DFT results

W3TiSe6Te2 (Pmm2) | PBE+D3(BJ) | E_form -0.51 eV per atom
MoReSe4, two-dimensional (2D) nanosheet | PET-OMAD-S (machine-learned potential) | E_form -0.44 eV per atom